DFT results

r2SCAN predicts that orthorhombic Ac3MnSi5 (Fdd2, #43) has a formation energy of -0.59 eV per atom.